Simulation summary

r2SCAN meta-GGA gives Zr6In2C (P4/mmm) an absorption of a small sphere in water (400 to 700 nm) of 12 μm²/μm³ and an absorption of a small sphere in water (700 to 1350 nm) of 5.7 μm²/μm³.

r²SCAN+U gives Li6 Mn5 O12 Sb1 (C2) an electrons per atom (filled shells, O 2p) of 5.2 and a band centre from the valence band top (filled shells, O 2p) of -4.12 eV.

r2SCAN meta-GGA predicts that Co2 S3 Sn3 (R-3) has an electron mass (in the ab plane) of 2.2 m_e and an electron mass (along c) of 1.3 m_e.

r2SCAN meta-GGA gives Co3 Fe2 Pt4 (C2/m) a plasma frequency of 5.12 eV, a rms Fermi velocity of 4.79 ×10⁵ m/s, a resistivity times mean free path of 12.7 ×10⁻¹⁶ Ω m², a lowest plasma frequency of 4.92 eV, a highest plasma frequency of 5.50 eV and a resistivity times mean free path along best axis of 11.2 ×10⁻¹⁶ Ω m².